Simulation summary

1. La2IrIn8 [P4/mmm, No. 123], geometry optimized at the r²SCAN level: LAK resistivity–mean free path product for transport along a, constant-λ approximation 14.5 ×10⁻¹⁶ Ω m², (ρ₀λ)_c, constant mean free path 35.6 ×10⁻¹⁶ Ω m², resistivity times electron mean free path (same λ for all states, from the directional mean of the conductivity) 18.0 ×10⁻¹⁶ Ω m²
2. Sr3Rh8B6 [Fmmm, No. 69], r2SCAN-optimized geometry with lattice parameters a < b < c: LAK resistivity–mean free path product for transport along a, constant-λ approximation 21.6 ×10⁻¹⁶ Ω m², ρ₀λ product along b (constant mean free path approximation) 24.4 ×10⁻¹⁶ Ω m², (ρ₀λ)_c, constant mean free path 23.0 ×10⁻¹⁶ Ω m², resistivity times electron mean free path (same λ for all states, from the directional mean of the conductivity) 22.9 ×10⁻¹⁶ Ω m²
3. B2 RhZn, geometry optimized at the r²SCAN level: r2SCAN + spin-orbit coupling ρ₀λ product (constant mean free path approximation) 7.30 ×10⁻¹⁶ Ω m²
4. Lu8Te [P-62m, No. 189], geometry optimized at the r²SCAN level: DFT-r2SCAN resistivity–mean free path product for transport along a, constant-λ approximation 46.9 ×10⁻¹⁶ Ω m², (ρ₀λ)_c, constant mean free path 10.8 ×10⁻¹⁶ Ω m², resistivity times electron mean free path (same λ for all states, from the directional mean of the conductivity) 22.2 ×10⁻¹⁶ Ω m²
5. Pt3Sb2 [Ibam, No. 72], structure optimized with r2SCAN, axes chosen so that b > a > c: LAK resistivity–mean free path product for transport along a, constant-λ approximation 28.3 ×10⁻¹⁶ Ω m², ρ₀λ product along b (constant mean free path approximation) 22.2 ×10⁻¹⁶ Ω m², (ρ₀λ)_c, constant mean free path 21.6 ×10⁻¹⁶ Ω m², resistivity times electron mean free path (same λ for all states, from the directional mean of the conductivity) 23.7 ×10⁻¹⁶ Ω m²
6. half-Heusler MgNiSb: LAK (remark: not checked against measurements) ρ₀λ product (constant mean free path approximation) 10.5 ×10⁻¹⁶ Ω m²
7. Ca3Al2Si2 [Immm], r2SCAN structure, axes a < b < c: DFT-HSE06 resistivity–mean free path product for transport along a, constant-λ approximation 23.2 ×10⁻¹⁶ Ω m², ρ₀λ product along b (constant mean free path approximation) 30.0 ×10⁻¹⁶ Ω m², (ρ₀λ)_c, constant mean free path 266 ×10⁻¹⁶ Ω m², resistivity times electron mean free path (same λ for all states, from the directional mean of the conductivity) 37.4 ×10⁻¹⁶ Ω m²
8. TaSe3 [P2_1/m, No. 11], r2SCAN-optimized geometry with lattice parameters b < a < c: DFT-r2SCAN (remark: without dispersion, so weakly bound layers or chains may lie too far apart) resistivity times electron mean free path (same λ for all states, from the directional mean of the conductivity) 142 ×10⁻¹⁶ Ω m²
9. YPt2Si [Pnma, No. 62], r2SCAN-relaxed structure, c < b < a: LAK resistivity–mean free path product for transport along a, constant-λ approximation 35.5 ×10⁻¹⁶ Ω m², ρ₀λ product along b (constant mean free path approximation) 19.8 ×10⁻¹⁶ Ω m², (ρ₀λ)_c, constant mean free path 20.9 ×10⁻¹⁶ Ω m², resistivity times electron mean free path (same λ for all states, from the directional mean of the conductivity) 23.7 ×10⁻¹⁶ Ω m²
10. BaTl4 [C2/m, No. 12], structure optimized with r2SCAN, axes chosen so that a > c > b: LAK resistivity times electron mean free path (same λ for all states, from the directional mean of the conductivity) 27.6 ×10⁻¹⁶ Ω m²
11. Zr3Cu4Si4 [Immm, No. 71], r2SCAN-optimized geometry with lattice parameters a < b < c: DFT-PBEsol resistivity–mean free path product for transport along a, constant-λ approximation 23.6 ×10⁻¹⁶ Ω m², ρ₀λ product along b (constant mean free path approximation) 13.8 ×10⁻¹⁶ Ω m², (ρ₀λ)_c, constant mean free path 19.8 ×10⁻¹⁶ Ω m², resistivity times electron mean free path (same λ for all states, from the directional mean of the conductivity) 18.2 ×10⁻¹⁶ Ω m²
12. La11Ni4In9 [Cmmm, No. 65], structure optimized with r2SCAN, axes chosen so that b > a > c: DFT-r2SCAN resistivity–mean free path product for transport along a, constant-λ approximation 70.0 ×10⁻¹⁶ Ω m², ρ₀λ product along b (constant mean free path approximation) 52.8 ×10⁻¹⁶ Ω m², (ρ₀λ)_c, constant mean free path 16.7 ×10⁻¹⁶ Ω m², resistivity times electron mean free path (same λ for all states, from the directional mean of the conductivity) 32.2 ×10⁻¹⁶ Ω m²